ordered NiGe$_{0.25}$Si$_{0.75}$ (space group #6) was studied in PET-OMat-S (machine-learned potential), where its lowest zone-centre optic mode frequency (negative when imaginary) equals 137.7 cm-1. CuAgEu$_2$As$_2$ (space group #187) was studied in MACE-MPA-0 (machine-learned potential), where its lowest zone-centre optic mode frequency (negative when imaginary) equals 51.06 cm-1. Within DFT (PBE), CsRbFCl (space group P4mm) (+0.5% uniaxial strain along [110]) is found to have a lowest zone-centre optic mode frequency (negative when imaginary) of 25.01 cm-1, a mean high-frequency relative permittivity of 2.177 and a long-wavelength refractive index n$_∞$ averaged over polarisation directions of 1.475. Hg2SSe (space group R3m) was studied in DFT (PBEsol), where its lowest zone-centre optic mode frequency (negative when imaginary) equals 21.08 cm-1. B2 AlRu (space group #221) (uniaxial [001] strain of +2.4%) was studied in DFT (PBE), where its lowest zone-centre optic mode frequency (negative when imaginary) equals 300.9 cm-1. Within SevenNet-0 (machine-learned potential), L10 PtFe (space group #123) (ε$_{biax}$ = +0.5% in the (001) plane) is found to have a lowest zone-centre optic mode frequency (negative when imaginary) of 99.49 cm-1. Ta$_2$ScLuO$_8$ (space group #8) was studied in SevenNet-0 (machine-learned potential), where its lowest zone-centre optic mode frequency (negative when imaginary) equals 71.47 cm-1. Pb2GeSi (space group C2/m) was studied in PET-OMat-S (machine-learned potential), where its lowest zone-centre optic mode frequency (negative when imaginary) equals 15.61 cm-1. Within SevenNet-l3i5 (machine-learned potential), Ni$_2$PdCo$_2$ (space group #166) is found to have a lowest zone-centre optic mode frequency (negative when imaginary) of 71.00 cm-1. Within AM05, V$_2$Ni (space group #225) is found to have a lowest zone-centre optic mode frequency (negative when imaginary) of 221.2 cm-1. cubic Rb$_2$S (-3% (001) biaxial strain, out-of-plane dimension fixed) was studied in MACE-MPA-0 (machine-learned potential), where its lowest zone-centre optic mode frequency (negative when imaginary) equals 80.60 cm-1. Within DFT (PBEsol), K2O2Zn (space group Immm) is found to have a lowest zone-centre optic mode frequency (negative when imaginary) of -138.4 cm-1. Within DFT (PBEsol), a nanosheet of ordered AlSe$_{0.5}$S$_{0.5}$ is found to have a lowest zone-centre optic mode frequency (negative when imaginary) of 123.4 cm-1. Within SevenNet-0 (machine-learned potential), ZrGeO$_4$ (space group #4) (remark: doubtful: it relaxed to a cell whose proportions differ from the given one's by over 8%) is found to have a lowest zone-centre optic mode frequency (negative when imaginary) of 128.4 cm-1. Within r2SCAN meta-GGA, ordered CaTi$_{0.5}$Zr$_{0.5}$O$_3$ (space group #123) is found to have a lowest zone-centre optic mode frequency (negative when imaginary) of -243.1 cm-1. AlMgSe$_2$I (space group #10) ([001]–[010] shear strain: +3.6%) was studied in DFT (PBEsol), where its lowest zone-centre optic mode frequency (negative when imaginary) equals 38.43 cm-1, its mean high-frequency relative permittivity equals 6.644 and its long-wavelength refractive index n$_∞$ averaged over polarisation directions equals 2.578. Within r2SCAN meta-GGA, ordered Cd$_{0.25}$Zn$_{0.75}$S$_{0.75}$Se$_{0.25}$ (space group #8) (+1.6% (001) biaxial strain, out-of-plane dimension fixed) is found to have a lowest zone-centre optic mode frequency (negative when imaginary) of 55.02 cm-1, a mean high-frequency relative permittivity of 5.644 and a long-wavelength refractive index n$_∞$ averaged over polarisation directions of 2.376. Al$_2$NiPt (space group #123) ([010]–[001] shear strain: +1.12%) was studied in optB88-vdW, where its lowest zone-centre optic mode frequency (negative when imaginary) equals 90.14 cm-1. Within PET-OMat-S (machine-learned potential), CuPt-ordered In$_{0.5}$Ga$_{0.5}$Sb is found to have a lowest zone-centre optic mode frequency (negative when imaginary) of 30.47 cm-1. Within DFT (PBEsol), Sn$_5$C$_3$ (space group #215) is found to have a lowest zone-centre optic mode frequency (negative when imaginary) of 69.96 cm-1. Within PET-MAD-S 1.6 (machine-learned potential), WRu (space group Cmmm) (on the lattice of WMo) is found to have a lowest zone-centre optic mode frequency (negative when imaginary) of -70.58 cm-1. Within DFT (PBE), ordered Ge$_{0.9}$Si$_{0.1}$ (space group #160) is found to have a lowest zone-centre optic mode frequency (negative when imaginary) of 44.92 cm-1. Sb$_2$STe$_2$ (space group #160) was studied in r2SCAN+rVV10, where its lowest zone-centre optic mode frequency (negative when imaginary) equals 29.87 cm-1. Within PET-OMat-S (machine-learned potential), Ni3AgInBi (space group P3m1) is found to have a lowest zone-centre optic mode frequency (negative when imaginary) of 56.70 cm-1. Within SevenNet-0 (machine-learned potential), In2Ga3Al3N8 (space group Cm) is found to have a lowest zone-centre optic mode frequency (negative when imaginary) of 83.51 cm-1. PbZrTe3 (space group P4mm) was studied in MACE-MPA-0 (machine-learned potential) (remark: doubtful: it relaxed to a cell whose proportions differ from the given one's by over 8%), where its lowest zone-centre optic mode frequency (negative when imaginary) equals -35.12 cm-1. Within DFT (PBE), ordered KBeAs$_{0.5}$Sb$_{0.5}$ (space group #187) (remark: doubtful) is found to have a lowest zone-centre optic mode frequency (negative when imaginary) of 57.85 cm-1. antifluorite Li$_2$Te (uniaxial [001] strain of +1.5%) was studied in PET-MAD-S 1.6 (machine-learned potential), where its lowest zone-centre optic mode frequency (negative when imaginary) equals 243.5 cm-1. Within CHGNet 0.3.0 (machine-learned potential), ordered Cd$_{0.5}$Zn$_{0.5}$WO$_4$ (space group #3) is found to have a lowest zone-centre optic mode frequency (negative when imaginary) of 66.05 cm-1. antiperovskite Ca$_3$SbN (uniaxial [110] strain of +2%) was studied in PET-OMat-S (machine-learned potential), where its lowest zone-centre optic mode frequency (negative when imaginary) equals 94.40 cm-1. Within DFT-LDA, 1T-NiTe$_2$ (space group #164) (ε$_{biax}$ = -1% in the (0001) plane) is found to have a lowest zone-centre optic mode frequency (negative when imaginary) of 90.28 cm-1. MgIn2HfO6 (space group P-3m1) (+2.25% uniaxial strain along [11-20]) was studied in r2SCAN meta-GGA, where its lowest zone-centre optic mode frequency (negative when imaginary) equals 66.93 cm-1, its mean high-frequency relative permittivity equals 4.346 and its long-wavelength refractive index n$_∞$ averaged over polarisation directions equals 2.085.